Calculated properties

Al<sub>5</sub>Ir<sub>4</sub>Nb(101) surface (space group P4/mmm), 8.7 Å film by HSE06 → calculated energy gap 0.00 eV